Computed values

formula	symmetry	theory	remark	magnetic moment [μB per atom]
hexagonal ErAuIn	P-62m	DFT-r2SCAN	4f moments left out	0.0
Cu3Mg4ZrO12	Im-3	DFT-r2SCAN	the magnetic order is undecided	0.1
KNiRuO4	P21/m	r2SCAN+U	the magnetic order is undecided	0.1
tetragonal Ni7Zn2Te	P4/nmm	DFT-PBE	-	0.2
monoclinic Th(SO4)F2	C2/c	DFT-r2SCAN	-	0.0
orthorhombic Cs2PdClF3	Amm2	DFT-r2SCAN	-	0.0
orthorhombic InO(OH)	Pmn2_1	DFT-PBE	-	0.0
hexagonal HfNi5	P6/mmm	DFT-r2SCAN	-	0.3